Simulation summary

| Formula | Symmetry | System | Method | Result |
|---|---|---|---|---|
| (112̄0) trigonal AlB₂P₃ surface | No. 156 | film 3.4 angstroms in thickness | PBE | average nearest-neighbor distance ⟨dNN⟩ 1.940 angstrom; geometric slab thickness excluding atomic radii 2.651 angstrom; separation of the closest pair of atoms 1.854 angstrom |
| AlN | Fm-3m | (110) surface, 17.2 Å film | PBEsol | average nearest-neighbor distance ⟨dNN⟩ 1.984 angstrom; geometric slab thickness excluding atomic radii 15.66 angstrom; separation of the closest pair of atoms 1.928 angstrom |
| (100) D022 TaAl₃ surface | - | film 3.8 angstroms in thickness | PBEsol | average nearest-neighbor distance ⟨dNN⟩ 2.663 angstrom; geometric slab thickness excluding atomic radii 1.891 angstrom; separation of the closest pair of atoms 2.634 angstrom |
| Pd3B | Pnma | (001) surface, 4.8 Å film | PBEsol | average nearest-neighbor distance ⟨dNN⟩ 2.042 angstrom; geometric slab thickness excluding atomic radii 3.224 angstrom; separation of the closest pair of atoms 2.018 angstrom |
| monoclinic ordered Hf₀.₅Ti₀.₅S₃ | No. 6 | 2D sheet, 2-layer slab | PBE+D3(BJ) | average nearest-neighbor distance ⟨dNN⟩ 2.301 angstrom; geometric thickness (center to center of the outermost atoms) 14.53 angstrom; avg. interlayer spacing 8.746 angstrom |
| (110) monoclinic TiTaSi₄ surface | No. 12 | film 3.4 angstroms in thickness | PBE | average nearest-neighbor distance ⟨dNN⟩ 2.446 angstrom; geometric slab thickness excluding atomic radii 2.501 angstrom; separation of the closest pair of atoms 2.390 angstrom |
| (001) B1 ZrC surface | - | film 14.0 angstroms in thickness | PBEsol | average nearest-neighbor distance ⟨dNN⟩ 2.288 angstrom; geometric slab thickness excluding atomic radii 11.65 angstrom; separation of the closest pair of atoms 2.228 angstrom |
| trigonal ZrSSe | No. 156 | 2D sheet, 4-layer slab | PBE+D3(BJ) | average nearest-neighbor distance ⟨dNN⟩ 2.600 angstrom; geometric thickness (center to center of the outermost atoms) 20.75 angstrom; avg. interlayer spacing 5.897 angstrom |
| TaSi₂ | - | slab cut parallel to the (001) plane, ca. 9 Å thick, outermost tantalum exchanged for niobium | PBE | average nearest-neighbor distance ⟨dNN⟩ 2.569 angstrom; geometric thickness (center to center of the outermost atoms) 6.648 angstrom; minimum distance d_min from a substitution site to any atom in the rest of the slab 2.544 angstrom |
| (001) monoclinic ordered Hf₀.₅Ti₀.₅O₂ surface | No. 13 | film 7.6 angstroms in thickness | PBEsol | average nearest-neighbor distance ⟨dNN⟩ 1.938 angstrom; geometric slab thickness excluding atomic radii 5.986 angstrom; separation of the closest pair of atoms 1.878 angstrom |
| (101̄0) trigonal CrFeTe₂ surface | No. 164 | film 6.9 angstroms in thickness | PBEsol | average nearest-neighbor distance ⟨dNN⟩ 2.578 angstrom; geometric slab thickness excluding atomic radii 5.841 angstrom; separation of the closest pair of atoms 2.549 angstrom |
| Bi4Te3S3 | - | sheet | PBE | average nearest-neighbor distance ⟨dNN⟩ 2.876 angstrom; geometric thickness (center to center of the outermost atoms) 7.847 angstrom; unit-cell parameter a 4.231 angstrom; b-axis length 7.264 angstrom; average distance d_avg from Te to the 3 nearest atoms 3.101 angstrom; average distance d_avg from S to the 3 nearest atoms 2.864 angstrom |